Si7C5Ge2 (#1), neutral Si vacancy defect (site 7 of 7), supercell of 28 atoms; r2SCAN; DOS near EF (about ±0.4 eV) 0.130 states/eV per atom
elemental lithium (Li) (#63); PBEsol; DOS near EF (about ±0.4 eV) 0.469 states/eV per atom
TiTaAl2 (#38), neutral Ta vacancy defect (site 3 of 3), supercell of 24 atoms; PBEsol; DOS near EF (about ±0.4 eV) 0.721 states/eV per atom
PtGa (P213); r2SCAN (remark: doubtful); DOS near EF (about ±0.4 eV) 0.196 states/eV per atom
ZrTiSe2S2 (#156), Br-for-S substitution (site 3 of 4), sublattice concentration 1/12; r²SCAN+rVV10; DOS near EF (about ±0.4 eV) 0.242 states/eV per atom
TaNbCN (P3m1), neutral Ta vacancy, 36-atom cell; PBE; DOS near EF (about ±0.4 eV) 0.525 states/eV per atom
Mg17Tl6Al6 (#5); vdW-DF (remark: doubtful); DOS near EF (about ±0.4 eV) 0.336 states/eV per atom
ZrTaC2 (#123); PBEsol; DOS near EF (about ±0.4 eV) 0.262 states/eV per atom
diantimony tritelluride (Sb2Te3) (#71); r2SCAN; DOS near EF (about ±0.4 eV) 0.558 states/eV per atom
FeB-type titanium monosilicide (#62); r²SCAN+SOC (remark: doubtful: the average over energy may be far from the value at the Fermi level itself, and can even change the other way); DOS near EF (about ±0.4 eV) 0.379 states/eV per atom
NiCuAl (#107), In-for-Al substitution, sublattice concentration 1/9; PW91; DOS near EF (about ±0.4 eV) 0.439 states/eV per atom
Zr4Ti4N5 (P-4m2); PBEsol; DOS near EF (about ±0.4 eV) 0.579 states/eV per atom
Ni3Al4 (#12), Pd-for-Ni substitution (next to 10 Al and 2 Ni), 16.7% Pd-doped; r2SCAN; DOS near EF (about ±0.4 eV) 0.243 states/eV per atom
ordered GaP0.5Sb0.5 (#160), Cd-for-Ga substitution (next to 1 P and 3 Sb), 7.14% Cd-doped; LDA; DOS near EF (about ±0.4 eV) 0.131 states/eV per atom
CuAl2O4 (Fd-3m); PBE+D3(BJ) (remark: doubtful); DOS near EF (about ±0.4 eV) 0.446 states/eV per atom; spin polarisation of the electronic states near the Fermi level -76.98 %
TaAl (#166); revPBE; DOS near EF (about ±0.4 eV) 0.691 states/eV per atom
Zr3Mo3Si2 (R32), under -2% of biaxial strain in the (0001) plane ({111} on the underlying cubic axes); PBEsol; DOS near EF (about ±0.4 eV) 0.980 states/eV per atom
Hf2ZrCN2 (#139); r²SCAN+SOC; DOS near EF (about ±0.4 eV) 0.219 states/eV per atom
InVP2I2 (#187), Se-for-I substitution, sublattice concentration 1/8; LDA; DOS near EF (about ±0.4 eV) 0.523 states/eV per atom
Si2CGe (#156); PBE; DOS near EF (about ±0.4 eV) 0.168 states/eV per atom
D023 zirconium trialuminide, neutral Al vacancy defect (site 2 of 3), supercell of 40 atoms; rev-vdW-DF2; DOS near EF (about ±0.4 eV) 0.316 states/eV per atom
monoclinic niobium(IV) telluride (#12), (010) slab, thickness t = 5.5 Å; PBEsol; DOS near EF (about ±0.4 eV) 0.600 states/eV per atom
Ir3Rh (#139); PBEsol; DOS near EF (about ±0.4 eV) 1.018 states/eV per atom
TaW3Si3Ge (#25); rSCAN; DOS near EF (about ±0.4 eV) 0.550 states/eV per atom